compound & symmetry & case & theory & remark & result & expt. \\
\hline
PbV$_{3}$O$_{6}$(PO$_{4}$) & P1 & - & r2SCAN+U & - & calculated band gap 1.03 eV & - \\
Y$_{2}$CAs & I$\bar{4}$2d & - & r²SCAN & - & density 5.65 g/cm³; energy above competing phases 92 meV/atom; cohesive energy 5.73 eV/atom; states at Fermi level 0.15 per eV per atom & - \\
alpha-PtO$_{2}$ & P$\bar{3}$m1 & compare: structure & DFT-LDA & - & volume in LDA 11.09 Å³ per atom; formation energy in LDA -0.760 eV per atom & PtO2 (phase not stated): formation enthalpy = -134 kJ/mol, or -0.464 eV/atom (298 K) \\
cubic Rb2TiF6 & Fm-3m & - & r2SCAN+rVV10 & - & magnetic moment 0.00 μB per atom & - \\
ZrFe$_{3}$B$_{2}$ & P6/mmm & - & GGA-PBE & - & formation energy -0.47 eV per atom & - \\
Cs$_{6}$InAs$_{3}$ & P2$_{1}$/m & - & r2SCAN+rVV10 & - & density 4.84 g/cm³; energy above competing phases -53 meV/atom; cohesive energy 2.26 eV/atom & - \\
Tm$_{4}$Ni$_{2}$InGe$_{4}$ & C2/m & - & GGA-PBE & 4f moments left out & magnetic moment 0.00 μB per atom & - \\
Mg$_{3}$MnTe$_{4}$ & Amm2 & - & r2SCAN+rVV10 & - & density 3.88 g/cm³; energy above competing phases 44 meV/atom; cohesive energy 3.23 eV/atom & - \\